Computed values

At the HSE level, a threefold-coordinated In atom (two P neighbors, one O neighbor, one dangling bond) near the Al₂O₃/In-terminated InP(001) interface (0.4 Å into the InP from interface 1, its upper cation-terminated (001) face against Al₂O₃) (remark: one site in one model; includes a wider rearrangement of the stack; this method failed its lab check on Si and SiC) shows a thermodynamic charge-state transition energy (+1/0) from the valence band top of InP of 1.32 eV.
According to r²SCAN, interstitial H near the interface of HfO2 on In-terminated InP(001) (0.1 Å into the amorphous HfO2 from interface 2, the lower cation-terminated (001) face of InP against HfO2, bonded to 1 O at charge +1, bonded to 1 O at charge -1) (remark: one site in one model; a metastable level in HSE06; includes a wider rearrangement of the stack; the H stays a proton, with its electrons on the stack's own atoms; the same calculation in HSE06 missed its lab check) has a thermodynamic charge-state transition energy (0/-1) from the valence band top of InP of 0.84 eV.